DFT results

- ZrTiN [Pmn2$_1$, orthorhombic]: PBE lowest Γ-point phonon frequency excluding acoustic modes (imaginary reported as negative) 58.28 cm^-1
- Co$_3$Au [Pm$\bar{3}$m, cubic]: PBEsol lowest Γ-point phonon frequency excluding acoustic modes (imaginary reported as negative) 98.92 cm^-1
- InGa$_4$As$_4$Sb [R3m, rhombohedral]: PET-OMat-S+D3(BJ) (machine-learned potential) lowest Γ-point phonon frequency excluding acoustic modes (imaginary reported as negative) 32.30 cm^-1
- CdSnO$_3$ [C2/m, monoclinic]: PBE lowest Γ-point phonon frequency excluding acoustic modes (imaginary reported as negative) 67.06 cm^-1
- Ti$_2$TaWN$_2$ [P4mm, tetragonal]: PET-MAD-S 1.6 (machine-learned potential) lowest Γ-point phonon frequency excluding acoustic modes (imaginary reported as negative) 79.53 cm^-1
- TiTaSiGe [Pmn2$_1$, orthorhombic]: PET-OMat-S (machine-learned potential) lowest Γ-point phonon frequency excluding acoustic modes (imaginary reported as negative) 76.13 cm^-1
- LiPdAgIn [F$\bar{4}$3m, cubic]: PBEsol lowest Γ-point phonon frequency excluding acoustic modes (imaginary reported as negative) 121.7 cm^-1
- Zn3SSeTe [No. 156]: PBE lowest Γ-point phonon frequency excluding acoustic modes (imaginary reported as negative) 42.54 cm^-1
- In2SeS [C2/m]: PBE+D3(BJ) lowest Γ-point phonon frequency excluding acoustic modes (imaginary reported as negative) 41.25 cm^-1
- TaVC [P3m1, trigonal]: MACE-MPA-0 (machine-learned potential) lowest Γ-point phonon frequency excluding acoustic modes (imaginary reported as negative) 160.2 cm^-1
- MgPb3I8 [P2/m]: PET-OMat-S+D3(BJ) (machine-learned potential) lowest Γ-point phonon frequency excluding acoustic modes (imaginary reported as negative) 19.34 cm^-1
- Tl$_3$Cl$_2$I [P$\bar{6}$m2, hexagonal]: PBE lowest Γ-point phonon frequency excluding acoustic modes (imaginary reported as negative) 19.22 cm^-1